DFT results

| Formula | Space group | System | Theory | Result |
|---|---|---|---|---|
| NbWMo2 | Imm2 | - | optB88-vdW | near-Fermi-level density of states (DOS, window half-width ≈ 0.2 eV) 0.493 states/eV per atom; ⟨vF⟩ 7.307 10⁵ m/s |
| 1T-vanadium ditelluride | No. 164 | -1.5% biaxial strain in the (0001) plane | r²SCAN+D3(BJ)+SOC | near-Fermi-level density of states (DOS, window half-width ≈ 0.2 eV) 0.675 states/eV per atom; highest spin magnetic moment among all atomic sites 1.587 Bohr magnetons; magnitude of the largest atomic orbital magnetic moment 0.046 Bohr magnetons |